compound, symmetry, system, method, remark, result, experimental value
MoPAs, "Cmc2₁, orthorhombic", -, DFT (PBEsol), -, density of states within about 0.2 eV of the Fermi level 0.173 states/eV per atom; shear modulus (Hill average) 121.5 GPa; Young's modulus (Hill average) 296.1 GPa; Poisson's ratio (Hill average) 0.219; longitudinal speed of sound in a polycrystal 6.830 km/s; transverse speed of sound in a polycrystal 4.097 km/s, -
In₄AsP₂Te, "Cmmm, orthorhombic", -, MS0, -, formation energy -0.01 eV per atom, -
BeO₂, "Pa3̄, cubic", +2% (001) biaxial strain, DFT (r2SCAN), -, density 3.404 g/cm³; mean distance to the nearest neighbour 1.568 Å; shortest distance from Be to its first shell of neighbours 1.780 Å; longest distance from Be to its first shell of neighbours 1.861 Å; strain normal to the (001) plane -1.617 %, -
Hf₂TaIr, "P4/mmm, tetragonal", -, hybrid DFT (HSE06), -, formation energy -0.51 eV per atom, -
InSbV₂O₈, "P2, monoclinic", -, hybrid DFT (HSE06), -, lowest optical phonon at the zone centre (negative if imaginary) 26.94 cm⁻¹, -
K₃TaS₂Se₂, "Fmm2, orthorhombic", -, PET-OMAD-S (machine-learned potential), -, shear modulus (Hill average) 5.62 GPa; Young's modulus (Hill average) 15.16 GPa; Poisson's ratio (Hill average) 0.348; longitudinal speed of sound in a polycrystal 2.593 km/s; transverse speed of sound in a polycrystal 1.253 km/s; elastic Debye temperature 134.7 K, -
CdBe₂S₂Se, "Imm2, orthorhombic", -, DD-r2SCANH, -, calculated smallest direct gap 3.196 eV, -
Ti₂WPd, "P4/mmm, tetragonal", -, DFT (r2SCAN), -, density 10.21 g/cm³; mean distance to the nearest neighbour 2.716 Å; lattice constant a 3.167 Å; lattice constant c 6.263 Å; mean distance from the W site to its 8 nearest neighbours 2.700 Å, -
FrRbAg₂Te₂, "P3̄m1, trigonal", pressure: 4.5 GPa, AM05, without LO-TO splitting, highest zone-center phonon 165 cm⁻¹, -
Zn₃Cd₂HgTe₆, "P3m1, trigonal", -, hybrid DFT (HSE06), -, lowest optical phonon at the zone centre (negative if imaginary) 19.69 cm⁻¹, -
Ag2SnSb, Fm-3m, -, MACE-MPA-0 (machine-learned potential), -, lowest optical phonon at the zone centre (negative if imaginary) 50.49 cm⁻¹, -
YPdRhGe₂, "I4̄m2, tetragonal", -, DFT-LDA, -, volume 16.9 Å³ per atom, -
KCdClBr₂, "P2₁/m, monoclinic", -, DFT (r2SCAN), -, static dielectric constant 8.4, -
GaN, "R3m, rhombohedral", -, DFT (PBEsol), -, lowest optical phonon at the zone centre (negative if imaginary) 87.02 cm⁻¹; mean electronic relative permittivity 5.978; long-wavelength refractive index (mean over directions) 2.445; birefringence (extraordinary less ordinary index) 0.016, "GaN (P63mc): refractive index = 2.33; GaN (wurtzite, P63mc): electronic permittivity = 5.4"
L12 CrPd₃, "Pm3̄m, cubic", -, HSEsol, not the ground state, density of states within about 0.2 eV of the Fermi level 0.921 states/eV per atom; spin polarisation near the Fermi level 63.92 %; largest spin moment on one atom 3.702 μB, -
Mg₂AgZn₃, "R3̄m, rhombohedral", -, PBEsol+D3, -, density of states within about 0.4 eV of the Fermi level 0.256 states/eV per atom, -